Computed values

Formula & Symmetry & Case & Theory & Remark & Total magnetic moment per atom [μB/atom] \\
\hline
AgCo$_7$ & P4/mmm & - & r²SCAN & doubtful: two programs disagree under PBEsol & 1.62 \\
ScZrCoZn & P4mm & - & mBEEF & - & 0.19 \\
InFeVBr$_6$ & P312 & - & GGA-PBEsol & not the ground state & 0.72 \\
Mn3Co4Ge & I4/mmm & +1.6% biaxial strain in the (100) plane, other dimensions held & GGA-PBEsol & - & 1.62 \\
inverse Heusler Mn$_2$RuSn & - & -1% biaxial strain in the (111) plane & r2SCAN+rVV10 & - & 2.00 \\
Cr$_2$Pt$_3$ & I4/mmm & on the lattice of V2Pt3 & r²SCAN & doubtful & 1.17 \\
TiPdIn & Cmcm & on the lattice of HfPdIn & GGA-PBEsol & - & 0.05 \\
Pt$_8$NiPd & P4/m & +1.6% biaxial strain in the (001) plane & GGA-PBEsol & - & 0.15 \\